Formula  Symmetry  Case  Method  EA [eV]
(1 0 0)-oriented KAu<sub>3</sub>Sn<sub>3</sub> surface  Pmmn, No. 59  4.7 Å slab  HSE12s  3.44
(1 0 0)-oriented ordered Mg<sub>0.2</sub>Cd<sub>0.4</sub>Zn<sub>0.4</sub>S surface  Imm2, No. 44  7.9 Å slab  PBEsol  3.98